Simulation summary

Crystal & Space group & System & Theory & Remark & Result & experimental value \\
\hline
TaNa$_2$CsS$_4$ & No. 121 & - & PBEsol & - & static permittivity 7.6 & - \\
Ga$_2$InP$_3$ & No. 119 & - & r2SCAN & - & theoretical band gap 1.61 eV & - \\
Ag$_5$Fe$_4$ & No. 139 & lattice fixed to that of Fe$_4$Pt$_5$ & r2SCAN & - & lowest optical phonon at the zone centre (negative if imaginary) 72.80 cm⁻¹ & - \\
ordered Ga$_{0.5}$Al$_{0.5}$N & No. 129 & applied [110]–[001] shear of +1.5% & PBEsol & - & theoretical band gap 1.95 eV & - \\
Ga$_5$Sb$_3$Se$_3$ & No. 25 & - & LDA & doubtful: it includes the strain energy of another functional's geometry & energy of formation -0.28 eV/atom & - \\
Cd2MgBeS2Se2 & Pm & - & optB88-vdW & - & mean electron mass 0.19 m_e & - \\
Mg$_3$SnSeTe$_3$ & No. 25 & - & SevenNet-l3i5 (machine-learned potential) & doubtful: the cell is unstable against strain in DFT & bulk modulus 31 GPa & - \\
W$_2$YCsO$_8$ & No. 164 & - & SG4 & doubtful & hole mass (harmonic mean over directions) 3.577 m_e & - \\
LaYCu2 & Fm-3m & - & r2SCAN & doubtful & mean Fermi velocity 4.138 10⁵ m/s & - \\
Ti3InN & Pm-3m & +3% uniaxial strain along [001] & r2SCAN & - & density 6.190 g/cm³; mean distance to the nearest neighbour 2.249 Å; shortest distance from In to its first shell of neighbours 2.913 Å; longest distance from In to its first shell of neighbours 2.980 Å; mean transverse strain -1.470 % & unstrained Ti3InN (cubic, Pm-3m): density 6.15 g/cm³ (X-ray density) \\
PtPdMg$_2$Ca & No. 63 & - & r2SCAN & - & density of states within about 0.4 eV of the Fermi level 0.338 states/eV per atom; highest zone-centre vibration of the computed cell 335.9 cm⁻¹; energy of mixing from CaMg2Pt2 and CaMg2Pd2 in the I4/mmm structure -2.149 meV/atom & - \\
W5MoAl2 & P-4m2 & - & r²SCAN+SOC & - & density of states within about 0.2 eV of the Fermi level 0.404 states/eV per atom & - \\
WCaO$_4$ & No. 88 & - & r2SCAN & - & lattice constant a 5.242 Å; lattice constant c 11.34 Å; density 6.136 g/cm³; mean distance to the nearest neighbour 1.897 Å; shortest distance from O to its first shell of neighbours 1.789 Å; longest distance from O to its first shell of neighbours 1.789 Å & a = 5.243, c = 11.376 Å (scheelite, single crystal, single-crystal X-ray diffraction), density 6.12 g/cm³ (tetragonal, 293 K, X-ray density) \\
Fr2AsOF5 & I4mm & - & optB86b-vdW & doubtful: it includes the strain energy of another functional's geometry & energy of formation -2.42 eV/atom & - \\
stannite SnHgCu$_2$Se$_4$ & - & uniaxial strain ∥ [110]: +1.5%, transverse dimensions constant & SevenNet-l3i5+D3(BJ) (machine-learned potential) & without LO-TO splitting & top optical phonon 218 cm-1 & - \\
ZrKCsF$_6$ & No. 149 & - & HSEsol & - & theoretical band gap 8.91 eV & - \\
Pb$_2$Zr & No. 63 & - & MACE-MPA-0 (machine-learned potential) & - & volume 25.4 Å³/atom & - \\
Ga$_3$AsSb$_2$ & No. 115 & - & r²SCANh & - & theoretical smallest direct gap 0.771 eV & - \\
Al2PAs & C2/m & - & PBEsol & doubtful & mean electron mass 0.18 m_e & - \\
Ag2MgSiTe4 & I-4, No. 82 & - & r2SCAN & - & mean electron mass 0.15 m_e & - \\
VK$_3$Se$_4$ & No. 217 & - & DD-r²SCANH & - & theoretical smallest direct gap 2.773 eV & - \\
PbMg$_2$SeS$_2$ & No. 12 & - & PBEsol & - & energy of formation -1.08 eV/atom & - \\
Y$_4$SbS$_3$ & No. 65 & - & PBEsol & - & elastic Debye temperature 361.5 K & - \\
NbZrSb & No. 139 & biaxially strained by -2% in the (100) plane & r2SCAN & without LO-TO splitting & top optical phonon 247 cm-1 & - \\